{"compound": "ordered InTe0.5Se0.25S0.25", "space_group": "P3m1", "method": "HSE06@PBE", "calculated smallest direct gap [eV]": 0.347}